DFT results

crystal, symmetry, system, theory, remark, ΔE vs. lowest-energy terrace site [eV]
Ru, P63/mmc, "adsorbed atomic Cl on the (0001) surface, unreconstructed, with the B step (close-packed, with a triangular microfacet), on the vicinal (01-19) surface with terraces 10.5 Å wide on average, between A and B steps in turn, one Cl per 8.1 Å of step, with Cl at the step, in an fcc hollow, bonded to 2 Ru of the step's edge and 1 Ru of the terrace", r2SCAN+rVV10 on rescaled PBEsol geometries, not checked against measurements, -0.23
Ag, "Fm-3m, cubic", "adsorbed Cl* on the (111) facet, fcc-site Cl* at the step with bonds to 2 Ag(edge) and 1 Ag(terrace), 1 Cl* per 8.6 Å of close-packed B step (triangular microfacet), unreconstructed vicinal (332), 13.2 Å terraces", RPBE on rescaled PBEsol geometries, not checked against measurements, -0.17
Cu, "Fm-3m, cubic", "adsorbed H* on the (111) facet, surface: unreconstructed (557), step type: A, terrace width: 12.4 Å, step length per H: 7.6 Å, site: hcp hollow at step, coordination: 2 Cu (terrace) + 1 Cu (step foot)", RPBE on rescaled PBEsol geometries, not checked against measurements, 0.05
Pt, "Fm-3m, cubic", "adsorbed H* on the (111) facet, H adsorbed at a mid-terrace hcp site, coordinated to 3 terrace Pt atoms, on unreconstructed stepped (557) with 13.6 Å terraces and close-packed, square-microfacet A steps, one H every 8.3 Å along the step direction", r2SCAN+rVV10 on rescaled PBEsol geometries, "not checked against measurements; a single point with large forces left, so relaxing it would change the energy", 0.12